DFT results

PBEsol gives orthorhombic GaLaSe2 [Pmc21] a V/N of 23.9 Å3/atom.

r2SCAN gives trigonal AlPd6La2 [P-3m1] a V/N of 19.0 Å3/atom.

PET-OMAD-S (machine-learned potential) gives monoclinic PbSn2Sr3Ba3Ge3 [C2] a V/N of 33.4 Å3/atom.

mBEEF gives tetragonal AuAgRh2Ba4N2 [I4/mmm] a V/N of 25.4 Å3/atom.

PBEsol gives orthorhombic Au3Ag5Rh [Imm2] a V/N of 16.5 Å3/atom.

r2SCAN gives monoclinic Cu2GeTe3 [Cm] a V/N of 26.8 Å3/atom.

PBEsol predicts that monoclinic CuNbTe2 [P21/m] has a V/N of 21.6 Å3/atom.

Stillinger-Weber (force field) predicts that monoclinic Hg5ZnCd2S2Te6 [Cm] has a V/N of 30.6 Å3/atom.

PET-OMat-S+D3(BJ) (machine-learned potential) gives monoclinic MoWS3Te [Pm] a V/N of 19.4 Å3/atom.

MS-B86bl gives tetragonal ZrHfSr2O6 [I4/m] a V/N of 14.1 Å3/atom.

PET-MAD-S 1.6 (machine-learned potential) predicts that tetragonal Sn2AuPdSr [P4/nmm] has a V/N of 24.2 Å3/atom.

HSE06 gives tetragonal Li2AgNaRb4Te4 [I-42m] a V/N of 34.1 Å3/atom.